Relaxed structures from a DFT study of these cases:
- an O vacancy with added H near the interface of amorphous HfO2 on amorphous Al2O3
- an O vacancy near the interface of amorphous HfO2 on amorphous Al2O3

They can include metastable forms and reference structures, such as a clean host or a free molecule. Learned potentials proposed many of the starting structures, and made any amorphous part.

A periodic cell (Al52HHf40O157, charge +1), relaxed in HSE06:
250
Lattice="11 0 0 0 11 0 0 0 23.3476" pbc="T T T"
O 6.666 2.835 -0.001
Al 7.796 5.739 0.063
Al 3.31 7.271 0.061
O 0.75 4.575 0.151
Hf 0.007 6.62 0.268
O 2.262 0.283 0.427
Hf 1.157 9.554 0.357
Hf 4.799 2.282 0.478
O 9.717 3.038 0.46
O 3.729 5.585 0.593
O 7.094 7.268 0.642
Hf 8.177 1.834 0.787
Hf 4.518 10.031 1.038
Hf 8.018 8.968 1.103
O 1.678 7.713 1.223
O 9.972 8.23 1.168
O 4.407 7.889 1.396
O 8.561 10.986 1.457
O 1 2.052 1.634
O 7.455 4.998 1.642
Hf 5.337 5.852 1.904
O 6.288 9.827 1.892
O 4.321 1.096 1.981
O 5.031 3.772 1.98
O 10.148 5.665 2.001
Hf 0.065 3.851 2.163
O 0.71 10.018 2.295
O 6.975 1.747 2.531
O 3.244 9.949 2.579
Hf 2.309 0.792 2.723
O 1.619 4.477 3.079
Hf 2.87 8.002 3.108
Hf 10.615 8.457 3.148
O 8.43 9.076 3.183
Hf 8.423 5.29 3.387
O 3.884 6.285 3.352
Hf 7.375 10.936 3.417
O 9.544 3.51 3.533
O 6.578 6.481 3.53
Hf 5.316 2.654 3.689
O 1.119 7.309 3.749
O 3.503 1.845 4.122
O 9.422 7.003 4.168
O 9.007 0.608 4.447
O 1.278 0.896 4.438
O 7.095 3.95 4.351
O 4.547 4.245 4.63
Hf 2.651 5.126 4.65
Hf 7.487 7.952 4.754
O 6.392 9.762 4.778
O 3.275 8.567 4.944
O 10.742 9.205 4.999
O 6.513 1.521 5.089
Hf 8.433 2.526 5.073
Hf 10.795 0.141 5.491
O 1.927 3.495 5.573
Hf 5.751 5.569 5.652
O 7.792 6.019 5.705
O 5.807 7.588 5.91
O 1.372 6.042 6.047
Hf 10.589 7.182 6.05
O 4.212 0.261 6.087
Hf 2.664 1.621 6.092
O 10.098 5.078 6.108
Hf 4.679 9.279 6.056
O 10.314 2.095 6.189
O 8.598 8.587 6.249
O 3.846 5.859 6.484
O 1.444 0.02 6.811
O 8.136 3.175 6.924
O 4.393 2.801 6.971
Hf 0.667 4.114 7.021
Hf 5.686 1.224 7.187
O 0.96 8.208 7.295
O 9.932 10.632 7.42
O 7.763 0.813 7.46
O 6.331 5.027 7.519
Hf 8.478 5.115 7.475
Hf 7.957 9.827 7.59
Hf 2.579 6.95 7.676
O 5.914 10.115 7.704
O 1.651 2.416 7.831
O 9.655 6.907 7.836
O 3.728 8.69 7.851
Hf 9.45 1.782 8.088
O 10.113 3.788 8.414
O 1.528 5.321 8.402
Hf 0.689 9.935 8.356
Hf 4.923 4.035 8.592
O 3.934 0.793 8.702
O 6.051 2.355 8.886
O 4.155 5.886 9.302
O 0.049 0.807 9.367
O 8.422 9.204 9.368
Hf 4.321 9.914 9.435
O 8.44 5.465 9.524
Hf 2.249 1.654 9.626
O 3.245 3.498 9.66
O 2.165 10.328 9.74
Hf 9.48 7.305 9.85
O 2.266 7.292 9.914
O 0.035 8.67 9.899
O 8.914 2.152 9.99
O 5.812 8.441 10.019
Hf 2.239 5.207 10.279
O 5.903 10.924 10.43
Hf 9.659 4.022 10.502
O 0.864 3.746 10.574
O 5.669 3.97 10.729
Hf 5.602 1.875 10.814
Hf 4.562 7.121 10.873
O 10.588 6.013 10.993
Hf 7.289 9.566 11.069
O 3.659 8.936 11.24
Hf 10.251 0.809 11.292
O 3.73 1.505 11.261
Hf 1.55 8.854 11.342
O 8.422 7.835 11.482
O 1.32 1.409 11.603
O 8.322 0.207 11.76
O 8.316 4.411 11.998
Al 6.595 4.74 11.952
O 3.221 5.931 11.994
O 6.188 6.467 11.99
O 10.215 2.673 12.097
O 0.027 10.074 12.105
Al 0.918 3.143 12.252
O 6.527 1.993 12.614
Al 2.764 1.157 12.738
Al 10.775 6.23 12.756
O 1.136 7.407 12.83
Al 7.527 7.283 12.956
O 6.866 9.03 12.996
O 0.669 4.737 13.14
Al 8.175 1.27 13.3
O 2.141 10.415 13.252
O 2.266 2.858 13.402
O 9.098 6.293 13.531
O 4.296 0.518 13.573
Al 2.722 6.556 13.626
O 9.88 0.696 13.672
O 6.614 4.499 13.729
Al 8.407 4.489 13.902
Al 0.37 10.621 13.885
O 3.549 8.132 14.005
Al 5.666 1.437 14.059
O 8.681 2.762 14.251
Al 3.6 9.956 14.26
O 4.376 5.78 14.398
O 7.049 0.399 14.487
Al 1.535 4.055 14.73
O 6.753 7.228 14.726
Al 6.838 9.631 14.664
O 0.9 1.157 14.923
Al 10.259 2.07 14.911
Al 5.365 4.467 14.913
Al 4.902 7.429 14.993
O 1.982 5.799 15.124
O 10.836 9.574 15.219
O 5.201 2.673 15.251
O 5.184 9.411 15.313
O 10.84 3.772 15.399
O 8.229 9.09 15.616
O 8.436 5.181 15.713
O 3.143 10.825 15.771
Al 8.191 7.226 15.879
O 2.429 3.182 16.032
Al 2.23 1.349 16.061
O 9.964 7.044 16.238
O 9.701 1.129 16.303
Al 9.343 10.335 16.328
H 5.976 4.881 16.447
Al 10.261 5.188 16.445
Al 0.078 8.396 16.519
O 4.282 7.163 16.646
O 7.284 2.728 16.944
Al 2.366 6.187 16.883
Al 5.572 2.209 16.982
Al 4.316 10.214 17.005
Al 7.666 4.485 17.155
O 1.643 7.873 17.192
O 5.439 0.542 17.418
Al 8.493 1.578 17.448
O 0.726 5.487 17.396
O 7.3 7.091 17.514
O 8.003 10.917 17.53
O 10.364 9.658 17.64
O 2.636 1.533 17.762
Al 2.708 3.364 17.837
Al 5.504 7.486 17.843
O 9.419 4.516 17.95
O 3.271 5.116 18.032
O 5.433 9.201 18.039
O 4.651 3.165 18.079
O 2.933 10.067 18.211
Al 6.672 10.397 18.548
Al 2.068 8.671 18.71
O 7.067 4.601 18.804
Al 5.089 4.731 18.764
O 1.161 3.499 18.901
O 8.955 2.087 19.034
Al 0.199 4.997 19.056
O 5.265 6.462 19.221
Al 7.992 7.369 19.185
Al 10.694 10.415 19.219
Al 2.733 0.53 19.263
O 0.887 0.658 19.534
Al 8.67 3.837 19.52
O 9.616 7.031 19.523
O 7.585 9.082 19.465
O 0.653 9.031 19.715
O 6.636 0.481 20.047
O 1.008 6.311 19.998
O 3.021 7.962 19.977
Al 1.028 2.315 20.179
O 2.791 2.073 20.26
O 9.454 10.869 20.371
Al 8.19 1.305 20.486
O 10.177 4.242 20.476
Al 10.92 7.621 20.481
O 5.111 4.385 20.56
O 3.761 10.693 20.563
Al 2.596 6.397 20.803
O 7.188 7.077 20.818
O 7.841 3.075 20.902
Al 5.678 6.147 21.037
Al 3.72 3.221 21.131
O 2.71 4.665 21.163
Al 7.177 8.804 21.163
Al 3.937 8.944 21.171
Al 5.29 0.329 21.284
O 5.13 2.185 21.526
O 5.615 9.418 21.534
Al 6.386 3.521 21.68
O 4.294 7.034 21.758
O 0.488 2.456 21.888
Al 9.425 10.628 22.102
O 10.996 8.166 22.191
O 8.355 1.003 22.28
Al 10.357 3.929 22.313
O 6.492 5.177 22.369
O 8.31 9.307 22.419
O 1.907 6.516 22.489
O 9.438 5.565 22.724
O 3.119 9.05 22.83
O 10.904 10.982 22.934
O 3.188 3.083 22.965
Al 2.478 4.751 22.969
O 5.248 0.37 23.086
Al 0.949 1.438 23.302

A periodic cell (Al52HHf40O157, net moment 1 μB), relaxed in HSE06:
250
Lattice="11 0 0 0 11 0 0 0 23.3476" pbc="T T T"
Al 7.794 5.744 0.014
Al 3.309 7.18 0.029
O 0.762 4.532 0.164
Hf 0.048 6.57 0.264
Hf 1.193 9.524 0.341
O 2.414 0.192 0.529
Hf 4.698 2.303 0.454
O 9.682 3.081 0.516
O 3.764 5.47 0.53
O 7.132 7.265 0.646
Hf 8.176 1.847 0.807
Hf 4.514 10.004 0.98
Hf 8.062 8.96 1.078
O 1.744 7.63 1.167
O 10.042 8.234 1.155
O 4.422 7.837 1.338
O 8.596 10.992 1.473
O 7.469 4.981 1.605
O 1.004 1.963 1.687
O 6.316 9.841 1.8
Hf 5.351 5.825 1.867
O 4.401 1.145 2.011
O 5.056 3.759 1.965
O 10.177 5.64 2.013
Hf 0.075 3.787 2.165
O 0.852 9.896 2.337
O 7.053 1.763 2.604
O 3.407 9.935 2.638
Hf 2.349 0.735 2.759
O 1.63 4.436 3.071
Hf 2.884 7.997 3.073
Hf 10.641 8.39 3.152
O 8.434 9.044 3.163
Hf 8.43 5.267 3.345
O 3.888 6.275 3.317
Hf 7.385 10.901 3.377
O 9.542 3.49 3.538
O 6.587 6.458 3.508
Hf 5.299 2.632 3.67
O 1.149 7.238 3.697
O 3.487 1.832 4.139
O 9.415 6.975 4.175
O 7.09 3.959 4.343
O 1.269 0.857 4.449
O 8.974 0.569 4.476
O 4.524 4.232 4.612
Hf 2.625 5.143 4.626
Hf 7.465 7.933 4.735
O 6.362 9.743 4.725
O 3.232 8.518 4.949
O 10.751 9.175 4.989
O 6.466 1.542 5.133
Hf 8.394 2.508 5.056
Hf 10.771 0.12 5.491
O 1.91 3.504 5.576
Hf 5.726 5.554 5.641
O 7.758 6.035 5.738
O 5.775 7.581 5.878
O 1.331 6.05 6.037
Hf 4.645 9.271 6.027
O 4.181 0.249 6.072
Hf 2.64 1.623 6.104
O 10.061 5.086 6.127
Hf 10.529 7.178 6.077
O 10.285 2.082 6.183
O 8.574 8.597 6.228
O 3.818 5.864 6.461
O 1.412 0.02 6.83
O 8.11 3.169 6.913
O 4.352 2.797 6.983
Hf 0.638 4.119 7.012
Hf 5.651 1.219 7.184
O 0.912 8.204 7.307
O 9.9 10.622 7.414
O 7.73 0.812 7.492
O 6.287 5.001 7.514
Hf 8.434 5.107 7.483
Hf 7.925 9.826 7.584
Hf 2.547 6.955 7.65
O 5.884 10.108 7.68
O 1.607 2.425 7.833
O 3.699 8.692 7.838
O 9.595 6.917 7.854
Hf 9.42 1.792 8.085
O 10.075 3.799 8.415
O 1.509 5.321 8.388
Hf 0.647 9.933 8.358
O 3.855 0.77 8.647
Hf 4.89 4.02 8.608
O 5.981 2.323 8.916
O 4.125 5.885 9.299
O 0.004 0.807 9.364
O 8.374 9.214 9.37
Hf 4.28 9.925 9.425
O 8.384 5.471 9.535
Hf 2.217 1.644 9.611
O 3.201 3.5 9.683
O 2.119 10.325 9.744
O 2.218 7.301 9.89
Hf 9.421 7.32 9.865
O 10.982 8.683 9.912
O 8.874 2.169 9.988
O 5.774 8.463 10.009
Hf 2.201 5.223 10.271
O 5.857 10.951 10.426
Hf 9.607 4.039 10.515
O 0.795 3.798 10.577
O 5.686 3.99 10.708
Hf 5.582 1.901 10.879
Hf 4.534 7.133 10.856
O 10.52 6.049 11.016
Hf 7.244 9.598 11.073
O 3.7 1.474 11.23
O 3.617 8.939 11.23
Hf 10.217 0.821 11.292
Hf 1.509 8.863 11.332
O 8.378 7.862 11.5
O 1.292 1.442 11.579
O 8.298 0.214 11.766
O 8.303 4.451 12.039
Al 6.587 4.771 11.952
O 3.175 5.976 11.981
O 6.153 6.497 11.978
O 10.161 2.678 12.096
O 0.014 10.104 12.118
Al 0.856 3.162 12.238
O 6.548 2.005 12.65
Al 2.753 1.197 12.731
Al 10.719 6.255 12.776
O 1.092 7.435 12.833
Al 7.477 7.318 12.971
O 6.825 9.075 13
O 0.615 4.76 13.126
Al 8.148 1.291 13.324
O 2.126 10.482 13.277
O 2.168 2.858 13.409
O 4.292 0.586 13.59
O 9.045 6.333 13.593
Al 2.693 6.621 13.614
O 9.85 0.73 13.685
O 6.559 4.581 13.747
Al 0.347 10.662 13.902
Al 8.321 4.521 13.987
O 3.527 8.187 14.026
Al 5.643 1.521 14.14
O 8.629 2.793 14.29
Al 4.952 4.223 14.333
Al 3.597 10.014 14.276
O 4.317 5.84 14.379
O 7.029 0.437 14.522
Al 1.484 4.09 14.695
O 6.736 7.293 14.725
Al 6.816 9.669 14.676
Al 10.212 2.103 14.933
O 0.838 1.178 14.973
Al 4.892 7.438 14.995
O 1.929 5.84 15.084
O 10.801 9.613 15.221
O 5.164 9.482 15.322
O 5.277 2.734 15.442
O 10.812 3.8 15.382
O 8.2 9.141 15.656
O 8.373 5.192 15.815
O 3.145 10.89 15.779
Al 8.2 7.245 15.859
Al 2.201 1.374 16.049
O 2.407 3.222 16
O 9.973 7.052 16.219
O 9.605 1.209 16.329
Al 10.246 5.185 16.449
Al 9.29 10.404 16.374
Al 0.042 8.438 16.513
O 4.343 7.201 16.662
Al 2.3 6.246 16.817
Al 4.351 10.31 17.005
Al 5.527 2.35 17.198
H 5.904 4.948 17.192
O 1.627 7.913 17.158
O 7.229 2.929 17.395
Al 7.663 4.751 17.423
O 0.739 5.493 17.366
O 5.381 0.668 17.514
O 7.347 7.043 17.475
O 7.997 0.002 17.618
Al 8.485 1.687 17.563
O 10.338 9.69 17.64
O 2.542 1.57 17.752
Al 2.563 3.403 17.793
Al 5.615 7.577 17.804
O 3.212 5.174 17.943
O 9.569 4.436 17.968
O 5.485 9.283 17.989
O 2.945 10.079 18.186
O 4.451 3.179 18.411
Al 4.906 4.976 18.565
Al 6.757 10.33 18.638
Al 2.109 8.666 18.69
O 1.177 3.538 18.952
Al 0.18 5.04 19.041
O 9.116 2.077 19.134
Al 2.693 0.516 19.244
O 7.631 5.151 19.176
O 5.327 6.598 19.211
Al 10.691 10.389 19.231
Al 7.992 7.014 19.308
O 0.859 0.652 19.533
O 9.704 6.965 19.541
O 7.567 8.898 19.451
Al 8.824 3.853 19.629
O 0.686 9.012 19.686
O 1.105 6.275 19.974
O 3.054 7.933 19.952
O 6.694 0.439 20.114
Al 1.006 2.311 20.208
O 2.758 1.999 20.291
O 5.331 4.459 20.323
Al 3.962 3.224 20.445
O 9.453 10.795 20.392
Al 8.259 1.283 20.53
Al 0.004 7.587 20.475
O 3.782 10.657 20.527
O 10.286 4.236 20.558
Al 2.681 6.332 20.794
O 7.838 3.043 20.882
Al 5.742 6.13 21.02
O 7.257 7.054 21.025
O 2.961 4.552 21.132
Al 3.976 8.906 21.149
Al 7.236 8.796 21.176
Al 5.276 0.324 21.269
O 5.071 2.266 21.444
O 5.648 9.407 21.559
Al 6.396 3.509 21.668
O 4.319 6.988 21.727
O 0.497 2.431 21.918
Al 9.544 10.648 22.139
O 0.078 8.111 22.184
O 8.481 1.029 22.309
Al 10.391 3.887 22.371
O 6.429 5.125 22.414
O 1.939 6.37 22.439
O 8.376 9.341 22.426
O 9.452 5.55 22.732
O 3.121 8.99 22.786
Al 2.509 4.591 22.914
O 0.077 10.973 22.888
O 5.162 0.415 23.042
O 2.838 2.83 23.235
Al 1.358 1.585 23.298
O 6.624 2.744 23.314

A periodic cell (Al52HHf40O157, net moment 1 μB), relaxed in HSE06:
250
Lattice="11 0 0 0 11 0 0 0 23.3476" pbc="T T T"
Al 7.799 5.734 0.016
Al 3.297 7.181 0.04
O 0.766 4.521 0.176
Hf 0.048 6.558 0.259
Hf 1.177 9.518 0.337
Hf 4.718 2.3 0.449
O 2.412 0.186 0.536
O 9.686 3.072 0.53
O 3.759 5.473 0.542
O 7.135 7.259 0.645
Hf 8.181 1.839 0.798
Hf 4.513 10.002 0.979
Hf 8.067 8.954 1.067
O 1.741 7.624 1.175
O 10.044 8.228 1.152
O 4.42 7.839 1.34
O 8.598 10.984 1.464
O 7.478 4.981 1.611
O 1.017 1.962 1.701
O 6.321 9.835 1.792
Hf 5.36 5.825 1.86
O 4.407 1.145 2.008
O 5.069 3.759 1.963
O 10.181 5.638 2.019
Hf 0.08 3.784 2.17
O 0.857 9.89 2.342
O 7.06 1.758 2.601
O 3.418 9.934 2.648
Hf 2.359 0.73 2.763
O 1.636 4.434 3.074
Hf 2.889 7.996 3.072
Hf 10.649 8.38 3.146
O 8.441 9.039 3.155
Hf 8.438 5.265 3.35
O 3.897 6.277 3.319
Hf 7.394 10.894 3.365
O 9.55 3.489 3.549
O 6.591 6.455 3.511
Hf 5.307 2.631 3.666
O 1.158 7.232 3.706
O 3.499 1.826 4.142
O 9.421 6.975 4.178
O 7.095 3.954 4.345
O 8.979 0.565 4.475
O 1.278 0.856 4.454
O 4.529 4.229 4.611
Hf 2.633 5.145 4.621
Hf 7.473 7.933 4.731
O 6.364 9.743 4.713
O 3.239 8.514 4.953
O 10.758 9.169 4.986
O 6.47 1.544 5.14
Hf 8.401 2.503 5.056
Hf 10.777 0.113 5.489
O 1.92 3.505 5.577
Hf 5.734 5.555 5.633
O 7.768 6.033 5.733
O 5.786 7.582 5.879
O 1.341 6.051 6.036
Hf 4.657 9.272 6.017
O 4.185 0.25 6.087
Hf 2.643 1.622 6.1
O 10.073 5.088 6.128
Hf 10.543 7.181 6.073
O 10.294 2.077 6.183
O 8.577 8.603 6.225
O 3.828 5.863 6.459
O 1.42 0.019 6.831
O 8.124 3.169 6.914
O 4.359 2.797 6.986
Hf 0.649 4.122 7.01
Hf 5.666 1.223 7.178
O 0.924 8.208 7.305
O 9.911 10.621 7.415
O 7.744 0.812 7.494
O 6.298 5.002 7.508
Hf 8.444 5.109 7.478
Hf 2.559 6.96 7.641
Hf 7.936 9.826 7.586
O 5.896 10.11 7.677
O 1.614 2.422 7.836
O 3.712 8.694 7.83
O 9.604 6.924 7.851
Hf 9.436 1.792 8.084
O 10.09 3.799 8.414
O 1.516 5.33 8.383
Hf 0.657 9.936 8.361
Hf 4.902 4.019 8.599
O 3.881 0.782 8.678
O 6.011 2.336 8.907
O 4.144 5.882 9.293
O 0.011 0.806 9.372
O 8.394 9.219 9.375
Hf 4.288 9.918 9.415
O 8.398 5.472 9.532
Hf 2.228 1.652 9.615
O 3.214 3.501 9.67
O 2.132 10.332 9.744
O 2.249 7.307 9.886
Hf 9.438 7.32 9.862
O 0.003 8.674 9.912
O 8.892 2.173 9.993
O 5.793 8.457 10.006
Hf 2.219 5.225 10.259
O 5.862 10.934 10.424
Hf 9.632 4.045 10.51
O 0.82 3.796 10.573
O 5.668 3.973 10.739
Hf 4.543 7.132 10.849
Hf 5.598 1.882 10.859
O 10.532 6.044 11.013
Hf 7.256 9.592 11.069
O 3.635 8.943 11.227
Hf 10.21 0.84 11.299
O 3.719 1.505 11.258
Hf 1.52 8.876 11.338
O 8.399 7.862 11.504
O 1.297 1.446 11.586
O 8.265 0.251 11.759
Al 6.605 4.773 11.937
O 8.32 4.45 12.025
O 3.189 5.961 11.965
O 6.171 6.495 11.97
O 10.188 2.696 12.104
O 10.996 10.106 12.106
Al 0.887 3.174 12.24
Al 2.741 1.199 12.736
O 6.47 2.018 12.683
Al 10.734 6.253 12.773
O 1.101 7.434 12.817
Al 7.488 7.317 12.966
O 6.843 9.076 12.998
O 0.631 4.763 13.127
O 2.115 10.468 13.244
Al 8.12 1.295 13.32
O 2.233 2.891 13.389
O 4.252 0.61 13.635
O 9.058 6.32 13.6
Al 2.711 6.605 13.591
O 9.831 0.729 13.668
O 6.589 4.537 13.709
Al 0.326 10.654 13.889
Al 8.364 4.523 13.979
O 3.507 8.19 13.997
Al 5.632 1.495 14.178
O 8.618 2.789 14.275
O 4.35 5.864 14.325
Al 3.566 10.006 14.266
O 7.023 0.43 14.53
Al 1.492 4.097 14.706
O 6.736 7.277 14.709
Al 6.817 9.658 14.677
O 0.834 1.184 14.932
Al 10.203 2.106 14.917
Al 5.322 4.544 14.866
Al 4.876 7.49 14.979
O 1.978 5.834 15.063
O 10.787 9.61 15.215
O 5.152 9.463 15.286
O 5.194 2.773 15.365
O 10.802 3.803 15.369
O 8.191 9.123 15.66
O 3.076 10.833 15.777
O 8.378 5.179 15.862
Al 8.195 7.227 15.865
O 2.397 3.195 15.996
Al 2.174 1.353 16.052
O 9.576 1.208 16.303
H 5.838 5.033 16.324
O 9.958 7.05 16.261
Al 9.272 10.405 16.369
Al 10.241 5.162 16.512
Al 0.029 8.441 16.522
O 4.283 7.232 16.643
Al 2.35 6.272 16.795
Al 4.301 10.313 17.007
Al 5.462 2.375 17.167
O 1.618 7.926 17.16
O 7.16 2.954 17.3
Al 7.323 4.847 17.341
O 0.811 5.486 17.326
O 5.326 0.693 17.386
O 7.25 7.005 17.44
Al 8.413 1.701 17.503
O 7.949 0.001 17.577
O 10.327 9.709 17.636
O 2.528 1.554 17.752
Al 2.585 3.401 17.778
Al 5.543 7.578 17.824
O 3.264 5.167 17.895
O 5.46 9.297 17.971
O 9.773 4.403 18.059
O 2.925 10.082 18.207
O 4.413 3.147 18.446
Al 4.925 4.963 18.606
Al 6.766 10.296 18.637
Al 2.087 8.668 18.7
O 1.284 3.543 18.99
Al 0.255 4.993 19.006
O 9.043 2.066 19.072
O 7.7 5.159 19.088
Al 10.678 10.409 19.229
Al 2.666 0.52 19.265
O 5.284 6.625 19.255
Al 7.974 6.99 19.301
O 7.533 8.869 19.436
O 0.831 0.682 19.542
Al 8.873 3.857 19.56
O 9.664 7.05 19.569
O 0.673 9.034 19.695
O 1.085 6.276 19.968
O 3.031 7.932 19.963
O 6.671 0.435 20.081
Al 1.005 2.335 20.245
O 2.752 1.968 20.347
O 5.333 4.46 20.352
O 9.421 10.805 20.371
Al 8.232 1.303 20.5
Al 3.952 3.207 20.453
Al 10.991 7.598 20.476
O 3.776 10.645 20.531
O 10.337 4.149 20.57
O 7.851 3.075 20.85
Al 2.661 6.33 20.8
O 7.244 7.028 21.024
O 2.961 4.551 21.139
Al 5.715 6.134 21.054
Al 7.23 8.771 21.171
Al 3.966 8.901 21.156
Al 5.271 0.317 21.262
O 5.085 2.259 21.441
O 5.646 9.396 21.555
Al 6.41 3.515 21.657
O 4.299 6.995 21.748
O 0.515 2.408 21.962
Al 9.524 10.655 22.118
O 0.088 8.101 22.191
O 8.46 1.038 22.288
Al 10.397 3.862 22.378
O 6.412 5.124 22.441
O 1.93 6.36 22.447
O 8.371 9.334 22.412
O 9.455 5.534 22.729
O 3.111 8.991 22.794
Al 2.512 4.59 22.924
O 0.052 10.945 22.886
O 5.166 0.409 23.039
O 2.858 2.833 23.249
Al 1.39 1.592 23.317
O 6.639 2.748 23.307
